Simulation summary

rhombohedral As3La8NTe4 (R-3m) | r2SCAN+rVV10 | per-atom electron population of the occupied As(4p) states 3.7 | band center ε_4p − EF of occupied As states -2.56 eV | per-atom electron population of the occupied N(2p) states 4.0 | band center ε_2p − EF of occupied N states -2.70 eV | per-atom electron population of the occupied Te(5s) states 1.6 | band center ε_5s − EF of occupied Te states -11.73 eV
C30H24CoN4O14 (P-1) | r2SCAN+rVV10 | per-atom electron population of the occupied C(2p) states 2.5 | C 2p-band center vs. VBM (occupied states) -6.38 eV | per-atom electron population of the occupied O(2p) states 4.6 | O 2p-band center vs. VBM (occupied states) -4.83 eV